Simulation summary

Compound & Space group & System & Method & Remark & Result \\
\hline
LaCl$_3$(10-10) & - & top La atom (originally bonded to 8 Cl) carrying 1 PEt3, cell area 1.96 nm² & r2SCAN+rVV10 & - & Bader charge on La 2.10 e; total Bader charge of the ligands 0.13 e; outward displacement of the La atom 0.22 Å; shortest La–surface bond length 2.92 Å; number of remaining La–surface bonds 8 \\
hexagonal La2O3 & P-3m1 & Ge on La's site next to Y on La's site, charge 0, spin 1/2, about Cs symmetry, nucleus: La with 7 O at 2.34 to 2.70 Å, 3.45 Å from the atom with the most spin, mean of 2 alike & r2SCAN on HSE06 geometries & this charge is never the stable one & Voronoi atomic spin population ρ 0.006 electrons \\
a-InGaZnO (In:Ga:Zn = 1:1:4) & - & In atom (with a share of the trapped electrons; neighbours O at 2.12, 2.19 and 2.23 Å; nearest metal Zn at 2.57 Å; 3.89 Å from the defect) at an O vacancy holding one H (charge -1; as H on metal; the missing O was bonded to 1 In and 3 Zn; nearest metals Zn at 1.7 Å, Zn at 1.9 Å, Zn at 2.0 Å, In at 2.4 Å and Zn at 3.6 Å) & r2SCAN ΔSCF & not checked against measurements; a learned potential made the glass; it may ionize in a larger cell; metals trap two of the electrons, and in HSE06 such forms are almost never as stable as charge +1; includes a lasting rearrangement of the glass; without the cell's charged background, about 0.2 eV higher per unit of positive charge & In 3d core-level binding energy shift relative to the In average in the defect-free film -0.51 eV \\
polar orthorhombic (Pca21) Hf0.5Zr0.5O2 with Gd on 6.25% of the cation sites, Ge on 3.12% of the cation sites and compensating vacancies on 1.56% of the O sites & - & stress-free, one quasi-random Zr15Hf14Gd2GeO63 cell & DFT-PBEsol & - & mean static k value at fixed strain 26.2; ε$_a$ at fixed strain (static, long axis) 22.0; low-frequency dielectric constant along [010], clamped cell 27.6; ε$_{33}$^S (static, polar axis c) 29.0 \\
a-In-Ga-O (cation ratio In:Ga = 1:5) & - & O atom (neighbours Ga at 1.80 Å (which has 4 O), Ga at 1.82 Å (3 O); 2.64 Å from the defect) at an O vacancy (charge 0; the missing O was bonded to 1 In and 2 Ga; nearest metals Ga at 1.3 Å, Ga at 1.8 Å, In at 2.4 Å, Ga at 3.3 Å and Ga at 3.6 Å), broadening width 1 eV, energies corrected to reproduce the experimental peak in ZnO & r2SCAN with a full core hole & not checked against measurements; a learned potential made the glass & O K-edge absorption cross section at the 1st of 5 peaks 0.75 Mb; σ$_{peak}$ (O K-edge, 2nd of 5 peaks) 0.68 Mb; O K-edge XANES peak cross-section (peak 3 of 5) 0.79 Mb; oxygen K-edge X-ray absorption cross section at peak 4 of 5 0.59 Mb; oxygen K-edge X-ray absorption cross section at peak 5 of 5 0.52 Mb \\
a parallel bilayer of MgCl2 on ZrS2 in AbC BcA stacking & - & sites lettered from the bottom, anions in capitals, strained to a common lattice & rev-vdW-DF2 & not checked against measurements & vacuum-aligned VBM (upper-side vacuum) -6.511 eV; CB edge position vs. top vacuum level -5.433 eV \\
α-aluminum(III) oxide & - & Cu at the Al position (CuAl), relaxed off-site Cu configuration, -2 charge state & HSE06 (partly with r2SCAN force constants) + T-matrix & not checked against measurements; the defect's scattering is probably a little low; a charged defect's resonance can depend on the cell's size & lowest phonon scattering resonance frequency (sharp or broad) from phase-shift analysis 2.7 THz \\
clean β-Ga$_2$O$_3$(010) slab & - & surface Ga atom (bonded to 4 O, and to C of the adsorbate; 0.3 Å above the adsorbate-free surface's top heavy atom) beside reacted hexafluorobutadiene (split into F (on Ga) and C4F5 (on Ga and O)), adsorbed at an areal density of 0.73/nm² & PBEsol ΔSCF on r2SCAN+rVV10 geometries & its lab check passed, but had no case like this; the surface is metastable, as it has a lower form; its calibration, in a metal, may not carry over; other products may be lower & Ga 2p3/2 binding energy (referenced to the vacuum level of the adsorbate-free surface, calibrated to one measured line) 1123.28 eV \\
Ru$_2$Al$_3$ & I4/mmm & Y diffusion via vacancies, substitutional on the Ru site, paired with V_Ru & RPBE on r2SCAN geometries & the same calculation in r2SCAN missed its lab check; an upper bound & E$_a$ for diffusion at constant c$_v$ 2.24 eV \\
a-Ga-Zn-O (cation ratio Ga:Zn = 1:5) & - & O atom (bonded to 1 Ga and 3 Zn; 3.26 Å from the defect) at interstitial H (charge -1; as H on metal; nearest metals Zn at 1.6 Å, Ga at 2.6 Å, Zn at 2.7 Å, Zn at 3.0 Å and Ga at 3.0 Å) & DFT-r2SCAN & such values missed their lab check; a learned potential made the glass; usually not the lowest form at this charge; includes a lasting rearrangement of the glass & electric quadrupole coupling constant C_Q of the O-17 nucleus 2.69 MHz; EFG asymmetry parameter η 0.65 \\
moly disilicide & I4/mmm & Mn diffusing interstitially & PBEsol on r2SCAN geometries & - & magnetic moment of Mn at the transition state 1.30 μ_B \\
4H-carborundum & P6$_3$mc & complex of O at the C position and Ge at the Si position (OC–GeSi), 4H polytype, charge +2, on the C site with 4 Si at 1.88 to 1.90 Å and the Si site with 4 C at 1.89 to 1.90 Å, atom: Ge with 3 C at 1.90 Å and 1 O at 2.24 Å, part of the defect & HSE06 ΔSCF on r2SCAN geometries & such values missed their lab check & ΔE$_B$(Ge 2p) relative to Ge_Si (q = 0) 1.81 eV \\
Si(100)-(2×1):H,OH (one of each per dimer, OH at the same end of every dimer in a row) & - & band of the N-C stretch of CH2 bonded to C and N (mixed with the C-C stretch of CH3 bonded to C; the lower in wavenumber of 2 such; one mode per cell) at the reacting site after the step O-H* + Hf(NEtMe)4 → O-Hf(NEtMe)3* + HNEtMe, simulation cell of 1.2 nm² & rev-vdW-DF2 & the product may have lower forms & average bond length for the stretching mode 1.475 Å \\
O vacancy near the a-Al$_2$O$_3$/ZnO(11-20) interface & - & 2.3 Å from interface 2 on the amorphous Al$_2$O$_3$ side, site bound to 3 Al, Fermi energy at the ZnO valence band edge, chemical potential from molecular O$_2$ & DFT-r2SCAN & one site in one model; not converged with the cell's size; not checked against measurements & formation energy of the defect with charge q = +1 4.14 eV; formation energy of the defect with charge q = 0 5.98 eV \\
dangling-bond center Ga2In≡As• with added Cl near the interface of Al$_2$O$_3$-capped In$_{0.5}$Ga$_{0.5}$As(110) & - & 1.0 Å into In$_{0.5}$Ga$_{0.5}$As from interface 2, bottom In$_{0.5}$Ga$_{0.5}$As (110) face / Al$_2$O$_3$ & DFT-r2SCAN & one site in one model; the site was built around H, so may be tight; a lower structure may be missing; the passivant also bonds to other atoms; a nearby site is lower; a lower state of another sort isn't counted; not checked against measurements & energy of reaction for passivation, with the atomic chemical potential fixed by Cl$_2$ molecules and E$_F$ at the centre of the In$_{0.5}$Ga$_{0.5}$As band gap (negative if energy is released) 0.18 eV; reaction energy for defect + HCl → passivated defect + 1/2 H$_2$ (negative if exothermic), Fermi level at midgap of In$_{0.5}$Ga$_{0.5}$As 1.15 eV \\
6-cation-layer rutile (P42/mnm) GeO$_2$(110) slab in vacuum & - & 2×1 cell with bare faces: 1 Si substituted for Ge, 36 Å² cell, dopant layer = 2nd cation layer from the surface & PBEsol on r2SCAN+rVV10 geometries & not checked against measurements & solution energy (taking up α-cristobalite and giving off rutile GeO2) 0.337 eV per Si; Δ(E$_{vac}$,near − E$_{vac}$,far) on doping (faces near to and far from the dopants) 0.06 eV \\
OH on the (111) face of iridium precovered by N,N′-dimethylacetamidinate at 2.5 per nm² & - & 1.61 nm² cell, Me-amd: N,N'-dimethylacetamidinate & rev-vdW-DF2 & this method missed its lab check on clean surfaces & E$_{form}$ using H$_2$O gas and H$_2$ gas as references 0.17 eV \\
InGaZnO$_4$:Mn (R3m, 11.1% substitution on the In site, [Mn] = 1.4×10²¹ cm⁻³) & - & crystal with separate Ga and Zn layers, neutral dopants in a periodic supercell, undoped r2SCAN lattice parameters, without SOC & HSE06 on r2SCAN geometries & not checked against measurements & calculated mean energy of the majority-spin in-gap impurity band above the valence band maximum 0.71 eV; calculated energy of the in-gap impurity band bottom in the majority-spin channel with respect to the valence band edge 0.65 eV; calculated energy from the top of the valence band to the top of the majority-spin impurity band within the bandgap 0.77 eV; occupancy of the majority-spin in-gap impurity band 100 %; proportion of the impurity-induced majority-spin gap states residing on manganese 39 %; projection of the spin-up (majority) in-gap impurity band onto the atoms adjacent to Mn 47 % \\
clean RuAl(110) & - & ordered monolayer of the carboxylic acid C12H24O2 (R-COOH → RCOO* + ½ H2, R = undecyl), 3.19 molecules per square nanometre, with 2 in the computational cell & r2SCAN+rVV10 on rev-vdW-DF2 geometries & this kind of calculation missed its lab check; r2SCAN+rVV10's magnetism here may be an artefact; such changes were mostly too negative & Φ$_{coated}$ − Φ$_{uncoated}$ -1.22 eV \\
aluminium nitride & - & Ru at the Al position (RuAl), charge -1, spin 1, about C3v symmetry, nucleus: N with 4 Al at 1.86 to 1.89 Å, 4.8 Å from the atom with the most spin, mean of 6 alike & DFT-HSE06 & the ground state is unsure & smallest-magnitude principal value of the ¹⁴N hyperfine tensor 0.97 MHz; principal component of A(¹⁴N) with the second-largest magnitude 0.99 MHz; largest-magnitude principal value of the ¹⁴N hyperfine tensor 1.57 MHz; core spin-polarisation contribution to the ¹⁴N Fermi contact term -0.12 MHz \\
tetragonal (P42/nmc) Hf0.5Zr0.5O2 with Sr on 3.12% of the cation sites and W on 3.12% of the cation sites & - & stress-free, one quasi-random Hf15Zr15SrWO64 cell & DFT (LDA) & not checked against measurements & smallest pseudocubic lattice constant 5.031 Å; intermediate-length cell edge in the pseudocubic setting 5.046 Å; longest cell edge in the pseudocubic setting 5.124 Å \\
fluorinated (001)-oriented m-HfO$_2$ slab with 7.6 bridge-bonded F atoms per nm² & - & Hf atom (bonded to 3 N and 5 C, and to O and F of the surface) of intact adsorbed HfCp(NMe2)3, adsorbed at an areal density of 0.95/nm² & r2SCAN+rVV10 & one of several forms of this termination; the surface is metastable, as it has a lower form & shortest Hf-N bond distance 2.07 Å; max. Hf-N bond distance 2.41 Å; shortest Hf-C bond distance 2.51 Å; max. Hf-C bond distance 2.65 Å; hafnium–oxygen bond distance to the surface 2.24 Å; hafnium–fluorine bond distance to the surface 2.41 Å \\
bare Pd(111) & - & surface Pd atom (bonded to 9 Pd, and to C of the adsorbate; 0.2 Å above the adsorbate-free surface's top heavy atom) beside intact adsorbed pyridine, coverage 0.95 per nm² & r2SCAN on r2SCAN+rVV10 geometries & - & ground-state q$_{Bader}$(Pd) 0.05 e; Bader charge on Pd in the core-hole state, including the charge of the hole 0.24 e \\
α-cristobalite SiO2(101) with 4.9 single silanols per nm² & - & reaction Si-O-H* + SiH3(NiPr2) → Si-O-SiH3* + HNiPr2 (next cycle's ligand exchange; following O-H* + SiCl4 → O-SiCl3* + HCl and then O-SiCl3* + H2O → O-SiCl2(OH)* + HCl and then O-SiCl2(OH)* + H2O → O-SiCl(OH)2* + HCl and then O-SiCl(OH)2* + H2O → O-Si(OH)3* + HCl; the grafted Si is bonded to one O of the surface), 1.63 nm² cell & rev-vdW-DF2//r2SCAN+rVV10 & r2SCAN+rVV10 missed its lab check on barriers; a higher saddle may lie on the way; a lower path may exist; the saddle covers only part of the step & ΔE‡ relative to the adsorbed reactants 0.35 eV; relative energy of the TS (separated reactants = 0) -0.51 eV; effective barrier with desorption included (largest climb from any state to a later one along the reaction path) 0.35 eV \\